## t-phase (P42/nmc) Hf0.5Zr0.5O2 with Mo dopants on 12.5% and compensating vacancies on 6.25% of the cation sublattice, stress-free, one quasi-random Zr14Hf12Mo4O64 cell
PBEsol results
remark: the same calculation in r2SCAN+rVV10 missed its lab check; the tetragonal cell is distorted, and is tetragonal only on average
ε_r^S (static, mean): 32.6
smallest principal value of ε_r^S (static): 25.0
intermediate principal clamped static permittivity ε^S: 35.3
largest principal low-frequency dielectric constant, clamped (fixed strain): 37.5

## Ru(0001) fully covered with fcc-site H, C atom (in C3H7O; bonded to 3 H and C; one of 2 alike) of reacted acetone (turned into C3H7O (with H from the slab, on Ru)), coverage 0.99 per nm²
RPBE ΔSCF on r2SCAN+rVV10 geometries results
remark: other products may be lower; the hole is probably overscreened in this small cell
C 1s binding energy (referenced to the Fermi level, calibrated to one measured line): 284.79 eV

## amorphous SiO2 film surface with an areal OH density of 4.1/nm², reaction [CH3O3S]* + Hf(NMe2)4 → NMe2* + [CH3O3S]Hf(NMe2)3 (Hf(NMe2)4 = tetrakis(dimethylamido)hafnium) at a full inhibitor layer of methanesulfonic acid (bound by MeSO3H + OH* → CH3SO3* + H2O; 3.4 per nm²), 1.45 nm² cell
r2SCAN+rVV10 results
remark: not checked against measurements; one patch of a glass that a learned potential made; the separated products may be too high; the slab has a lower form
reaction energy to the fully separated products, referenced to the separated reactants: -0.65 eV

## isolated neutral Li–Si diatomic system, lowest electronic state found, relative to the separate atoms
scalar-relativistic Hartree-Fock results
remark: not checked against measurements
interaction energy at a separation of 1.2 Å: 9.672 eV
interaction energy at a separation of 1.3 Å: 7.309 eV
interaction energy at a separation of 1.4 Å: 5.163 eV
interaction energy at a separation of 1.5 Å: 3.370 eV
interaction energy at a separation of 1.6 Å: 1.978 eV
interaction energy at a separation of 1.8 Å: 0.153 eV

## O-site F dopant in amorphous InGaZnO (In/Ga/Zn = 3/2/1), Fermi level at the conduction band minimum, against ½F2 and ½O2
HISS results
remark: a learned potential made the glass; not checked against measurements; some of its traps are shallow in r2SCAN, and may ionise in a larger cell
site-to-site variation (standard deviation) of ΔH_f for the defect with charge -1: 0.60 eV

## cubic copper [Fm-3m], Re at a substitutional site (ReCu)
LAK + defect scattering theory results
specific residual resistivity (dilute limit): 16.7 μΩ cm per at.%

## amorphous HfO2 film surface with an areal OH density of 6.7/nm², tetrakis(tert-butoxo)hafnium adsorbed on a full inhibitor layer of acetylacetone (enol) (bound by Hacac + OH* → C5H7O2* + H2O; 3.3 per nm²), 1.19 nm² cell
transition-state theory on r2SCAN+rVV10 results
remark: not checked against measurements; crowded by its periodic images; one patch of a glass that a learned potential made; with estimated vibrations
Arrhenius activation energy E_a,des for desorption of the intact molecule, T = 250 °C: 0.90 eV
log10 of the prefactor of molecular desorption in s⁻¹ at 250 °C: 20.8
log10 of the molecular desorption rate constant in s⁻¹ at 150 °C: 10.1
log10 of the molecular desorption rate constant in s⁻¹ at 250 °C: 12.1

## low-density non-crystalline InGaZnO4 (mass density 5.24 g/cm³), O atom (bonded to 3 In and 1 Ga; 3.86 Å from the defect) at interstitial H (charge +1; as a hydroxyl; nearest metals Zn at 2.5 Å, Zn at 2.5 Å, In at 2.8 Å, In at 2.8 Å and Ga at 2.9 Å)
HSE06 on r2SCAN geometries results
remark: such values missed their lab check; a learned potential made the glass; includes a lasting rearrangement of the glass
¹⁷O NMR quadrupolar coupling parameter C_Q: 2.77 MHz

## gas-phase dissociation SiMe2Et⁻ → SiMeEt⁻ + CH3
ωB97M-V//ωB97X-D3(BJ) results
remark: not checked against measurements
ΔE_diss(0 K): 3.17 eV

## reaction C2* → 2 C* on Si/Ti-terminated C54-TiSi2(131) (axes a < b < c)
harmonic transition-state theory on rev-vdW-DF2 results
remark: this method missed its lab check on barriers; the saddle has no imaginary mode on a rigid slab; the surface itself rearranges; a much lower path may exist
log10(k_1/s⁻¹), forward step, T = 200 °C: -4.4
log10(k_1/s⁻¹), forward step, T = 300 °C: -1.4
log10(k_1/s⁻¹), forward step, T = 400 °C: 0.8

## Ti(0001) with 0.8×10¹⁴ cm⁻² I adsorbed on the terrace, etch step *TiI2 + *I → TiI3(g) (the Ti is an adatom, and takes I from the terrace), 1.19 nm² cell
r2SCAN+rVV10 results
remark: r2SCAN+rVV10's magnetism here may be an artefact; the open-shell product is less sure
zero-point energy correction to the reaction energy, products separated: -0.02 eV

## HfO2/SiO2 on Si0.75Ge0.25(001) pseudomorphically strained to Si, O atom (bonded to 2 Si at 1.61 to 1.68 Å with an angle of 139°; 1.6 Å from the defect's centre; 0.2 Å into the Si0.75Ge0.25 from the Si0.75Ge0.25/SiO2 interface at the channel's upper face) at a Si dangling bond (backed by one Ge, one O and one Si) (charge +1; 0.9 Å into the Si0.75Ge0.25 from the Si0.75Ge0.25/SiO2 interface at the channel's upper face) in a stack
HSE06 results
remark: one small model of the interface; the alloy is an ordered stand-in
ground-state O partial charge from intrinsic atomic orbitals: -0.86 e

## non-crystalline In–Ga–Zn oxide with [In]:[Ga]:[Zn] = 2:1:1, O atom (bonded to 1 In and 2 Zn; to 2 In and 2 Zn without the defect; 3.31 Å from the defect) at an O vacancy (charge +2; the missing O was bonded to 3 In; nearest metals In at 2.2 Å, In at 2.5 Å, Ga at 2.7 Å, Zn at 2.7 Å and Zn at 2.8 Å)
r2SCAN results
remark: such values missed their lab check; a learned potential made the glass; includes a lasting rearrangement of the glass
¹⁷O NMR quadrupolar coupling parameter C_Q: 5.57 MHz
EFG tensor asymmetry: 0.38

## the gas-phase ligand exchange YCl3 + Al(CH3)3 → Y(CH3)Cl2 + Al(CH3)2Cl
PBE0-D3(BJ)//ωB97X-D3(BJ) results
remark: not checked against measurements
reaction enthalpy ΔH_r (298 K): 63.7 kJ mol⁻¹

## Ir(111) slab with a p(2×2) array of O adatoms in threefold fcc positions (¼ monolayer), N atom (bonded to 2 C and Ti; one of 2 alike) of intact adsorbed Ti(NMe2)4, coverage 0.98 per nm²
RPBE ΔSCF on r2SCAN+rVV10 geometries results
remark: not checked against measurements; partly dissociated, with a bond stretched by over 18%
N 1s BE shift vs. N bonded to 2 C and Ti in Ti(NMe2)4(g) (adsorbate-free surface WF added): 0.21 eV

## aqueous cleavage of the B-N bond of B(OH)2-NHB(NH2)2 (a cluster model of boron nitride) by HF with H3O⁺, 3 further explicit waters, etchant at 1 mol/L, its parts already together, associative path
r2SCAN-D4/SMD//B3LYP-D4 results
remark: this method missed its lab check
Gibbs free energy of the reactant complex relative to the separated reactants at 25 °C: -21.2 kJ mol⁻¹
Gibbs free energy difference ΔG at 25 °C of transition state 1 (B-F formation accompanied by H transfer) with respect to the sum of the isolated reactants: 15.9 kJ mol⁻¹
G_rel of the 1st intermediate (adduct, T = 25 °C, referenced to separated reactants): -6.5 kJ mol⁻¹
relative free energy of the second transition structure (H transfer) at 25 °C, with the sum of the isolated reactants set to zero: 3.3 kJ mol⁻¹
Gibbs free energy of the second intermediate (adduct) relative to the separated reactants at 25 °C: -21.4 kJ mol⁻¹
free energy of the third transition state (B-N bond breaking) with respect to the isolated reactants at 25 °C: -21.6 kJ mol⁻¹

## wurtzite-type GaN with magnesium substituted on 16.7% and silicon on 16.7% of the cation sites, (0001) film at -2% biaxial strain, one quasi-random Ga32Mg8Si8N48 cell, single domain
LDA results
remark: the same calculation in r2SCAN+rVV10 missed its lab check
d33,f (clamped film, out-of-plane): 1.73 pm/V

## reaction Ti(Cp)* + H* → Ti* + CpH* on Si-terminated TiSi(210) (axes b < c < a)
harmonic transition-state theory on optB88-vdW//rev-vdW-DF2 results
remark: the same calculation in rev-vdW-DF2 missed its lab check on barriers; only an estimate, as no saddle converged
log10 of the reverse reaction rate per site in s⁻¹ at unit coverages and 300 °C: 9.5

## beta-gallium(III) oxide [C2/m], F substituting for O (FO), threefold (two octahedral Ga neighbors) O site, charge +1, no free-carrier scattering, 1e20 defects/cm³, averaged over directions
HSE06 (partly with r2SCAN force constants) + T-matrix and Boltzmann transport results
remark: the same calculation in r2SCAN missed its lab check on dopants that give free carriers; the defect's scattering is probably a little low
phonon thermal conductivity at 300 K with defect-induced force-constant changes but no mass difference: 15.4 W/(m·K)

## orthorhombic Ni5Al3 intermetallic [Cmmm], off-center substitutional N at the Ni site, the 4h Ni site, with the a axis shorter than b
LAK + defect scattering theory results
remark: not checked against measurements
direction-averaged residual resistivity per atomic percent in the dilute limit: 38.6 μΩ cm per at.%

## weberite-type Ag2Te2O7, r2SCAN structure, axes a < c < b
r2SCAN + Boltzmann transport with a constant mean free path results
remark: this method missed its lab check; its Fermi surface is small, so slight doping could change this greatly; it has a gap, or nearly one, in some functional, so may be no metal; so anisotropic that a polycrystal's value can lie far from the mean
initial slope dρ_H/dB of the ordinary Hall resistivity for B ∥ a at 295 K (negative if electron-like): -78.9 ×10⁻¹⁰ m³/C
ordinary R_H (B ∥ b, B → 0, 295 K): -57.3 ×10⁻¹⁰ m³/C
295 K low-field ordinary Hall coefficient (B along c, electrons negative, holes positive): -146 ×10⁻¹⁰ m³/C
ordinary ⟨R_H⟩ (295 K, B → 0, orientation average): -94.2 ×10⁻¹⁰ m³/C

## surface reaction SiCl2N(C(CH3)(NCH3))(CH3)(ads) → Me-amd(ads) + SiCl2(ads) on RuSi(110) (CsCl structure type, Ru/Si termination), Me-amd: N,N'-dimethylacetamidinate
harmonic transition-state theory on optB88-vdW//rev-vdW-DF2 results
remark: the same calculation in rev-vdW-DF2 missed its lab check on barriers; a lower minimum than the products' lies just after the saddle
log10 of the reverse reaction rate per site in s⁻¹ at unit coverages and 300 °C: 11.1

## one Mn atom on free-standing monolayer 1H-MoTe2 with two Te vacancies, one in each face and as close as they can be
RPBE on r2SCAN+rVV10 geometries results
remark: not checked against measurements; a trap on the path costs more to leave; assumes that the spin changes freely; leaving the opening costs more
energy barrier for passing through the monolayer from the landing site: 0.63 eV

## SiGe (F-43m) with Tl on 3.12% of the Ge sites (7.3×10²⁰ cm⁻³), ordered alloy, periodic array of neutral dopants, at the undoped r2SCAN lattice, no spin-orbit coupling
HSE06 on r2SCAN geometries results
remark: not checked against measurements
impurity scattering potential for holes (rms matrix element times cell volume) at q = 0.57 Å⁻¹ and 0.34 eV from the valence band edge: 130 eV Å³

## silyl-transfer reaction RhCl(PF3)2 + SiH2Cl2 → Rh(SiHCl2)(PF3)2 + HCl in the gas phase
ωB97X-D3(BJ) results
TS entropy at 298 K and 1 bar relative to separated reactants (singlet pathway, step 1 of 2): -192.7 J/(mol K)
ZPE correction to the TS enthalpy relative to the isolated reactants (singlet surface, step 1 of 2): 2.1 kJ mol⁻¹

## non-crystalline In–Ga–Zn oxide with [In]:[Ga]:[Zn] = 4:1:1, Ga atom (bonded to 5 O; 3.41 Å from the defect) at an O vacancy (charge 0; the missing O was bonded to 2 In and 2 Ga; nearest metals Ga at 1.5 Å, Ga at 1.7 Å, In at 2.3 Å, In at 2.4 Å and Ga at 3.4 Å)
LAK on r2SCAN geometries results
remark: such values missed their lab check; a learned potential made the glass; the structure isn't a minimum in HSE06
⁷¹Ga quadrupolar coupling constant C_Q: 25.0 MHz

## corundum (aluminum oxide), Ge substituting for Al (GeAl), charge +1, atom: O with 1 Ge at 1.85 Å and 3 Al at 1.89 to 2.02 Å, 1.8 Å from the defect
r2SCAN results
ground-state Bader charge of O: -1.54 e
shift in the QTAIM atomic charge of O from its value in the defect-free crystal: 0.14 e

## step Co(CH3N(CH2)CH2CH2N(CH3)CH3)* → Co* + CH3N(CH2)CH2CH2N(CH3)CH3* on the Al/Co-terminated CoAl(110) surface
r2SCAN+rVV10//rev-vdW-DF2 results
remark: the same calculation in rev-vdW-DF2 missed its lab check; the energy of spin polarization is rev-vdW-DF2's; the program warned about an electronic state; DFT didn't follow the whole path; the saddle is mainly another motion than the bond's breaking; the slab's lower magnetic state isn't used
E_a from the adsorbed reactant: 1.78 eV

## gas-phase reaction WO2Cl → WO2 + Cl
a collision-limit estimate on PBE0-D3(BJ) with Lindemann falloff results
remark: not checked against measurements
log10 of the upper-bound rate coefficient in s⁻¹ (300 °C, 100 Pa N2 buffer gas): -29.6

## otherwise clean Si(001)-2×1, reaction Br* + H* → HBr(g) (recombinative desorption) at neighbouring atoms of two dimers in one row (Ge-Br and Ge-H), 2.36 nm² cell
rev-vdW-DF2//r2SCAN+rVV10 results
remark: not checked against measurements; a state with two lone dangling bonds may have a lower, spin-polarized form
reaction energy with products at infinite separation: 1.54 eV

## pristine W(110), reaction HfCp(NMe2)3 → C11H22HfN3* + H* (by C-H scission; HfCp(NMe2)3 = (cyclopentadienyl)tris(dimethylamido)hafnium) at a full inhibitor layer of butanoic acid (bound by nPrCOOH → C4H7O* + O* + ½ H2; 4.0 per nm²), 1.48 nm² cell, gas at 10 Pa
transition-state theory on optB88-vdW//r2SCAN+rVV10 results
remark: not checked against measurements; with estimated vibrations
Arrhenius E_a of the reaction from the adsorbed state at 250 °C: 0.88 eV
log10[k(250 °C)/s⁻¹] for the adsorbed precursor state reacting: -0.3
log10 of the reaction probability at 250 °C: -7.7

## [Si(H2SiO4)(OH)3]- in aqueous media, tetrahedral, singlet, ligand bound by 1 O, protonated at O ×2; ligand, in any protonation state: silicate
ωB97M-V/SMD//B3LYP-D4 with no outer waters results
Si partial atomic charge (IAO): 1.95 e
IAO fragment charge of the H2SiO4 ligand: -1.38 e
average OH ligand charge (IAO): -0.52 e
highest IAO charge on any H atom: 0.424 e